Computed values

An O atom (bonded to 1 In and 2 Ga; 2.97 Å from the defect) at an O vacancy holding two H (charge +2; as one H on metal and a hydroxyl; the missing O was bonded to 1 In and 2 Ga; nearest metals Ga at 1.8 Å, In at 2.2 Å, Ga at 2.5 Å, Ga at 3.4 Å and Ga at 3.8 Å) in amorphous oxide with a metal composition of In:Ga:Zn = 2:3:1 was studied in DFT (r2SCAN) (remark: such values missed their lab check; a learned potential made the glass), where its oxygen-17 quadrupolar coupling C_Q equals 4.35 MHz and its η (EFG) equals 0.27.
An O atom (neighbours Zn at 1.91 Å (which has 4 O), Ga at 1.93 Å (5 O), In at 2.06 Å (5 O); 3.18 Å from the defect) at an O vacancy with one H 2.3 Å away (charge -1; as H on metal; the missing O was bonded to 3 In and 1 Ga; the metals nearest to the vacant site are In at 1.9 Å, In at 1.9 Å, Ga at 2.1 Å, In at 2.6 Å and Ga at 3.6 Å) in amorphous form of InGaZnO4 was studied in HSE06 on r2SCAN geometries (remark: such values missed their lab check; a learned potential made the glass; it may ionize in a larger cell; metals trap two of the electrons, and in HSE06 such forms are almost never as stable as charge +1), where its oxygen-17 quadrupolar coupling C_Q equals 6.24 MHz and its η (EFG) equals 0.73.
An O atom (bonded to 1 In and 3 Ga; to 1 In and 2 Ga without the defect; 3.71 Å from the defect) at an O vacancy holding one H (charge -1; as H on metal; the missing O was bonded to 3 In and 1 Ga; nearest metals Ga at 1.9 Å, In at 2.4 Å, In at 2.6 Å, In at 2.7 Å and In at 3.1 Å) in amorphous In-Ga oxide (In:Ga = 1:1) was studied in DFT (r2SCAN) (remark: such values missed their lab check; a learned potential made the glass; it may ionize in a larger cell; metals trap two of the electrons, and in HSE06 such forms are almost never as stable as charge +1; includes a lasting rearrangement of the glass), where its oxygen-17 quadrupolar coupling C_Q equals 5.18 MHz and its η (EFG) equals 0.14.
An O atom (bonded to 2 In and 2 Zn; 3.18 Å from the defect) at an O vacancy holding two H (charge +2; as one H on metal and a hydroxyl; the missing O was bonded to 3 In and 1 Zn; nearest metals Zn at 1.8 Å, In at 2.2 Å, In at 2.3 Å, In at 2.8 Å and In at 3.0 Å) in amorphous In-Zn-O with In:Zn = 1:1 was studied in DFT (r2SCAN) (remark: such values missed their lab check; a learned potential made the glass), where its oxygen-17 quadrupolar coupling C_Q equals 4.61 MHz and its η (EFG) equals 0.22.